{"formula": "Mo(110), with half a layer of O in threefold hollows (2×1)", "case": "N atom (bonded to 2 C and Ti, and to Mo of the surface; one of 2 alike) of intact adsorbed Ti(NMe2)4, coverage 0.89 per nm²", "xc": "PBEsol ΔSCF on r2SCAN+rVV10 geometries", "remark": "not checked against measurements; at best metastable, as a reacted form is lower", "N 1s binding energy shift with respect to N bound to 2 C and one Ti in gas-phase TDMAT (work function of the adsorbate-free surface added) [eV]": 0.17}
{"formula": "wurtzite ZnO", "sg": "P63mc", "case": "Tc on Zn's site, charge +2, spin 1/2, about Cs symmetry, nucleus: O with 3 Zn at 1.95 to 1.97 Å and 1 Tc at 2.15 Å, 2.15 Å from the atom with the most spin", "xc": "r2SCAN on HSE06 geometries", "remark": "the ground state is unsure", "¹⁷O nuclear quadrupole coupling e²Qq/h [MHz]": 0.56, "Voronoi spin population of the atom [electrons]": 0.013}
{"formula": "sapphire (Al2O3)", "case": "C–Zn complex (C(O)–Zn(Al)), charge state 0, total spin 1/2, approximate point group C1", "xc": "hybrid DFT (HSE06)", "remark": "this charge is never the stable one", "combined contribution of all aluminum atoms to the net spin magnetisation [electrons]": 0.07, "combined contribution of all carbon atoms to the net spin magnetisation [electrons]": 0.69, "combined contribution of all oxygen atoms to the net spin magnetisation [electrons]": 0.21, "combined contribution of all zinc atoms to the net spin magnetisation [electrons]": 0.03}
{"formula": "surface step Rh(CH2CHCH2)(CO)2(ads) → Rh(CO)2(ads) + CH2CHCH2(ads) on Al/Rh-terminated RhAl(110) with a preadsorbed H coverage of 7.9 nm⁻²", "case": "slab cell with a surface area of 1.01 nm²", "xc": "harmonic transition-state theory on r2SCAN+rVV10//rev-vdW-DF2", "remark": "the same calculation in rev-vdW-DF2 missed its lab check on clean surfaces' barriers; the surface itself rearranges; the layer rearranges into a higher form than its reference, and a lower one may exist; may be too fast, as any rise to the separated fragments isn't counted", "log10 of the rate constant of the forward reaction in s⁻¹ at 200 °C": -8.1, "log10 of the rate constant of the forward reaction in s⁻¹ at 300 °C": -4.3, "log10 of the rate constant of the forward reaction in s⁻¹ at 400 °C": -1.7, "log10 of the reactive sticking coefficient at 300 °C, neglecting site blocking by the layer": -1.0}